Ti$_{2}$CrB$_{6}$ (space group P6/mmm) by DFT (r2SCAN) => volumetric mass density 4.73 g/cm³, energy relative to competing phases 12 meV/atom, crystal binding energy relative to isolated atoms 6.39 eV per atom, N(E$_{F}$) 0.18 per eV per atom
Si$_{7}$C$_{3}$O$_{2}$N$_{4}$ (space group Cmc2$_{1}$) by DFT (r2SCAN) => bulk modulus B 154 GPa
Zr4In2N (space group I41/amd), neutral N vacancy, N-rich by DFT (r2SCAN) => ΔE$_{f}$ 4.20 eV
LiIrSi2O6 (space group C2/c) by DFT (r2SCAN) => bulk modulus B 141 GPa